{"formula": "Ti(SO3)(SO4)", "sg": "P3", "xc": "DFT (r2SCAN)", "r2SCAN high-frequency relative permittivity": 3.65}
{"formula": "K4Ti2(PO4)F9", "sg": "P21/c", "xc": "DFT (r2SCAN)", "r2SCAN high-frequency relative permittivity": 2.37}
{"formula": "CsLiWO4", "sg": "I-4", "xc": "DFT (r2SCAN)", "r2SCAN high-frequency relative permittivity": 2.46}
{"formula": "Na5BrCl4", "sg": "I4/mmm", "xc": "DFT (r2SCAN)", "r2SCAN high-frequency relative permittivity": 2.47}
{"formula": "layered LiRhO2", "sg": "R-3m", "xc": "DFT (r2SCAN)", "r2SCAN high-frequency relative permittivity": 6.37}
{"formula": "La3AsS3", "sg": "R3c", "xc": "DFT (r2SCAN)", "r2SCAN high-frequency relative permittivity": 9.43}
{"formula": "Sr2HfO4", "sg": "Pbca", "xc": "DFT (r2SCAN)", "r2SCAN high-frequency relative permittivity": 3.76}
{"formula": "LiAuO2", "sg": "C2/m", "xc": "DFT (r2SCAN)", "r2SCAN high-frequency relative permittivity": 5.49}
{"formula": "Be4Al5B11O28", "sg": "P1", "xc": "DFT (r2SCAN)", "r2SCAN high-frequency relative permittivity": 2.74}
{"formula": "K3ZnAlO4", "sg": "I222", "xc": "DFT (r2SCAN)", "r2SCAN high-frequency relative permittivity": 2.54}
{"formula": "LiSrBr2Cl", "sg": "Pnma", "xc": "DFT (r2SCAN)", "r2SCAN high-frequency relative permittivity": 3.20}
{"formula": "Sc2O2S", "sg": "P63/mmc", "xc": "DFT (r2SCAN)", "r2SCAN high-frequency relative permittivity": 5.81}